formula  symmetry  functional  remark  E_f [eV/atom]
Hf2AuAg3  P4mm  r²SCAN  -  -0.1
Rb2AuBr  Fm-3m  vdW-DF-cx  -  -1.2
Ga5PBi2Sb2  R3m  MACE-MPA-0 (machine-learned potential)  -  -0.1
InGaSe2  Cm  HSE06  -  -0.6
B2Al2N3As  Pmm2  PBEsol  -  -0.5
Ta2NbC2Si  I4mm  HSE06  -  -0.4
NbWRuC  P-6m2  OFR2  -  -0.2
BaSrAg2Zn2  P-3m1  MS-B86bl  -  -0.2
In5GaAs6  P-4m2  PET-MAD-S 1.6 (machine-learned potential)  -  -0.4
Cs2NaLiMn2Te4  C222  PET-OMat-S (machine-learned potential)  not the ground state  -0.8
MgRu2Ge2  I4/mmm  optB88-vdW  -  -0.1
wolframite-type ScTaO4  -  SevenNet-l3i5+D3(BJ) (machine-learned potential)  -  -3.2
KScSeTe  R3m  TPSS  doubtful: it includes the strain energy of another functional's geometry  -1.5
LuY2Cu  P4/mmm  SCAN  -  -0.1
BaLaPt2Zn2  P-3m1  r²SCAN  -  -0.9
InPO4  I-4  PBEsol  -  -2.0
MgCu4Te2Se3  P1  PBEsol  -  -0.2
SnGeAs2  Cm  MS1  doubtful: it includes the strain energy of another functional's geometry  0.0
HfPtS2Se2  P-3m1  r2SCAN+D3(BJ)  -  -1.2
BiSbTe2S  P2/m  MS1  doubtful: it includes the strain energy of another functional's geometry  -0.2
CdB2PbO6  R-3  SevenNet-0 (machine-learned potential)  -  -1.7
KGaH2  Cmcm  PBEsol  -  -0.2
BaCaAsF  P4/nmm  SevenNet-l3i5+D3(BJ) (machine-learned potential)  -  -2.2
HgZnS2  Pmc2_1  PBEsol  -  -0.5